We ran r2SCANh on a neutral vacancy on the In sublattice (next to 4 As) in In<sub>2</sub>Ga<sub>4</sub>As<sub>5</sub>Sb (No. 156) (36-site supercell) and found that its largest local magnetic moment (spin contribution) is 0.314 μ_B.
When neutral Ga on the Sb site (next to 2 Ga and 2 In) in InGa<sub>2</sub>Sb<sub>3</sub> (No. 8) (30-site supercell) is calculated with B3LYP, the largest local magnetic moment (spin contribution) is 0.112 μ_B.
We ran DFT-PBE on MnS (No. 166) and found that its largest local magnetic moment (spin contribution) is 4.423 μ_B. When MnS (α, Fm-3m) is measured, the ordered moment is 5 μB (for Mn, 4.2 K).
We ran optB86b-vdW on a neutral Pd-on-Na antisite in Na2PdC2 (P-3m1) (under -2% of biaxial strain in the (0001) plane (on the ordered crystal's own axes), 30-atom cell) and found that its largest local magnetic moment (spin contribution) is 0.307 μ_B.